{"compound": "beta-gallium(III) oxide", "space_group": "C2/m", "system": "copper at an interstitial site", "method": "DFT-HSE06", "remark": "a lower state may be missing; less sure for a partly filled d or f shell; a charge may not be stable; the carriers may be the host's own; the host's gap may be too narrow; this method missed its lab check", "transition level above valence band (+3/+2) [eV]": 0.18}
{"compound": "rhombohedral yttrium oxyfluoride", "system": "substitutional carbon on the yttrium site", "method": "G0W0 from r²SCAN + r²SCAN relaxation energies", "remark": "an unsure finite-size correction; the carriers may be the host's own; a charge may not be stable; the host's gap may be too narrow; not converged with the cell's size; not checked against measurements", "transition level above valence band (-4/-5) [eV]": 6.85}
{"compound": "rhombohedral bismuth(III) selenide", "space_group": "R-3m", "system": "tantalum at an interstitial site", "method": "DFT-HSE06", "remark": "a lower state may be missing; spin-orbit coupling matters here, and is left out; less sure for a partly filled d or f shell; this method missed its lab check", "transition level above valence band (+4/+3) [eV]": 0.77, "transition level below conduction band (+4/+3) [eV]": 0.07}
{"compound": "rhombohedral LAO", "system": "substitutional titanium on the aluminum site, M_tot = 0 μ_B at q = +1, M_tot = 1 μ_B at q = 0", "method": "DD-r²SCAN", "transition level above valence band (+1/0) [eV]": 4.40, "transition level below conduction band (+1/0) [eV]": 1.85}